First-principles data

platinum indium arsenide Pt5InAs (P4/mmm) by r2SCAN → D_calc 16.84 g cm⁻³, decomposition energy (negative if stable) -9 meV atom⁻¹, cohesive energy 5.21 eV atom⁻¹, D(E_F) 0.14 per eV per atom
(PH4)Cl·3HF (R3) by r2SCAN+rVV10 → D_calc 1.60 g cm⁻³, decomposition energy (negative if stable) 44 meV atom⁻¹, cohesive energy 2.94 eV atom⁻¹
Lu3Se2S2 (C2/m) by r2SCAN+rVV10 → D_calc 7.59 g cm⁻³, decomposition energy (negative if stable) 3 meV atom⁻¹, cohesive energy 5.78 eV atom⁻¹, D(E_F) 0.22 per eV per atom
Tb3PS2 (Immm) by r2SCAN → D_calc 7.22 g cm⁻³, decomposition energy (negative if stable) -3 meV atom⁻¹, D(E_F) 0.34 per eV per atom
rubidium zinc phosphide Rb4ZnP2 (R-3m) by r2SCAN+rVV10 → D_calc 2.97 g cm⁻³, decomposition energy (negative if stable) -83 meV atom⁻¹, cohesive energy 2.22 eV atom⁻¹
titanium vanadium oxide Ti4V2O11 (P-1) by r2SCAN+U → D_calc 4.38 g cm⁻³, decomposition energy (negative if stable) 11 meV atom⁻¹
Ni3In2Ga intermetallic (P-6m2) by PBEsol → D_calc 8.36 g cm⁻³, D(E_F) 0.47 per eV per atom
indium aluminum sulfide InAl2S4 (Fd-3m) by r2SCAN → D_calc 3.46 g cm⁻³, decomposition energy (negative if stable) 166 meV atom⁻¹, cohesive energy 3.99 eV atom⁻¹, D(E_F) 0.31 per eV per atom
CsAl(CN2)2 (Fdd2) by r2SCAN → D_calc 2.43 g cm⁻³, decomposition energy (negative if stable) -28 meV atom⁻¹, cohesive energy 5.46 eV atom⁻¹
ordered Na0.5Li0.5SbSe2 (R-3m) by r2SCAN → D_calc 4.99 g cm⁻³, cohesive energy 2.94 eV atom⁻¹
Sb2Te2Se (P-3m1) by r2SCAN+rVV10 → D_calc 6.09 g cm⁻³, decomposition energy (negative if stable) -9 meV atom⁻¹, cohesive energy 2.83 eV atom⁻¹
KCuO2 (potassium cuprate(III)) (Cmcm) by r2SCAN+U → D_calc 3.24 g cm⁻³, decomposition energy (negative if stable) -39 meV atom⁻¹
tungsten iron boride WFeB (Pnma) by r2SCAN → D_calc 13.25 g cm⁻³, decomposition energy (negative if stable) 14 meV atom⁻¹, cohesive energy 6.58 eV atom⁻¹, D(E_F) 0.57 per eV per atom
Mg7Ga3 intermetallic (P6_3mc) by r2SCAN → D_calc 3.01 g cm⁻³, decomposition energy (negative if stable) 66 meV atom⁻¹, cohesive energy 2.13 eV atom⁻¹, D(E_F) 0.32 per eV per atom
Sc3Ta5B18 (R32) by r2SCAN → D_calc 8.28 g cm⁻³, cohesive energy 7.08 eV atom⁻¹, D(E_F) 0.156 per eV per atom
BeSiB2S6 (C2) by r2SCAN+rVV10 → D_calc 2.64 g cm⁻³, decomposition energy (negative if stable) 83 meV atom⁻¹, cohesive energy 4.61 eV atom⁻¹